[rVV10] GaOTi in P4/nmm: volume = 15 Å³ per atom
[GGA-PBEsol] AsGa5PSb3 in R3m, under uniaxial strain of +1% in the [11-20] direction: volume = 26 Å³ per atom
[PET-MAD-S 1.6 (machine-learned potential)] Mg3O4Zn in Cmmm, (001) in-plane biaxial strain of +1.2%: volume = 10 Å³ per atom
[WC] CCa2La4NSn2 in I4/mmm: volume = 26 Å³ per atom